Computed values

Q: What does PW6B95-D3(BJ)//ωB97X-D3(BJ) give for the gas-phase protolysis NbCp(CO)4 + HCl → NbCl(CO)4 + CpH (remark: the same calculation in ωB97M-V missed its lab check on transition metals' reaction enthalpies)?
A: The ΔHr(T = 298 K) is 109.9 kJ mol⁻¹.

Task: estimate the ωB97M-V//ωB97X-D3(BJ) result for the gas-phase reaction of Ti(CH3)Cl3 with Al(N(CH3)2)3 giving Ti(N(CH3)2)(CH3)Cl2 and Al(N(CH3)2)2Cl by ligand exchange (remark: not checked against measurements).
Answer: ΔHr(T = 298 K) -34.1 kJ mol⁻¹, reaction free energy ΔG at 100 °C and 1 bar -45.8 kJ mol⁻¹, reaction free energy ΔG at 200 °C and 1 bar -48.7 kJ mol⁻¹, reaction free energy ΔG at 300 °C and 1 bar -51.5 kJ mol⁻¹ and reaction free energy ΔG at 400 °C and 1 bar -54.3 kJ mol⁻¹

Task: estimate the ωB97M-V//ωB97X-D3(BJ) result for the gas-phase abstraction Ni(Me-amd)2 + CH3 → Ni(CH3NC(CH3)NCH2)(Me-amd) + CH4 (Me-amd: N,N'-dimethylacetamidinate) (remark: this method missed its lab check on transition metals' reaction enthalpies; spin-contaminated).
Answer: ΔHr(T = 298 K) -96.8 kJ mol⁻¹, reaction free energy ΔG at 100 °C and 1 bar -99.1 kJ mol⁻¹, reaction free energy ΔG at 200 °C and 1 bar -99.8 kJ mol⁻¹, reaction free energy ΔG at 300 °C and 1 bar -100.5 kJ mol⁻¹ and reaction free energy ΔG at 400 °C and 1 bar -101.1 kJ mol⁻¹

Task: estimate the r2SCAN-D4//ωB97X-D3(BJ) result for the gas-phase reaction of RhCl(PF3)2 with CH3CH(CH3)OH to form Rh(CH3CH(CH3)O)(PF3)2 by proton transfer and HCl elimination (remark: the same calculation in ωB97M-V missed its lab check on transition metals' reaction enthalpies).
Answer: ΔHr(T = 298 K) 65.6 kJ mol⁻¹